{"formula": "MgO/NiO/Ag(100) at −0.3% strain", "xc": "PBE+U", "work function [eV]": 3.02, "ordering energy [meV]": 62.8, "film's stress [N/m]": -0.436, "work of separation [J/m²]": 0.444}
{"formula": "CeNiGa (11-21) surface", "sg": "P-62m", "xc": "RPBE", "remark": "relaxed again to a volume 9% larger than its try's", "adsorption energy of N by RPBE [eV]": -0.63}
{"formula": "Ni7AlSb2", "sg": "C2/m", "case": "(311) surface", "xc": "learned potential, on a structure that it relaxed and DFT didn't", "adsorption energy of C by a learned potential, which relaxed the structure [eV]": 1.86, "adsorption energy of O by a learned potential, which relaxed the structure [eV]": -0.37, "adsorption energy of C less that of O by a learned potential, which relaxed the structure [eV]": 2.23}
{"formula": "CsPt4P", "sg": "P4/mmm", "xc": "r2SCAN", "density [g/cm³]": 11.75, "energy above competing phases [meV/atom]": 224, "cohesive energy [eV/atom]": 4.67, "states at Fermi level [per eV per atom]": 0.20}
{"formula": "manganese carbodiimide", "sg": "R-3m", "xc": "r2SCAN", "formation energy [eV/atom]": -0.30}
{"formula": "ZnTe containing 10^17.9 P atoms/cm³, grown at 700 °C and anion richness 0.3 (0 = anion-poor, 1 = anion-rich)", "xc": "HSE (33% exact exchange) with Kumagai-Oba correction", "acceptor level [eV]": 0.0447}
{"formula": "GaAs containing 10^19.4 Be atoms/cm³, grown at 950 °C and anion richness 0.5 (0 = anion-poor, 1 = anion-rich)", "xc": "VASP (PBEsol with hybrid band edges)", "log10 of the holes per cm³": 19.40, "acceptor level [eV]": 0.0202, "log10 of the solubility per cm³": 20.29, "supersaturation [eV]": -0.414}
{"formula": "ZrIn3 (1 1 4) surface", "sg": "I4/mmm", "xc": "r²SCAN+rVV10", "surface energy [J/m2]": 1.03}